Calculated properties

Task: estimate the r²SCAN+rVV10 result for Mg3H4O in #63.
Answer: bulk modulus 66 GPa

Q: What does r²SCAN+rVV10 give for BiRhSe in P213?
A: The bulk modulus is 117 GPa.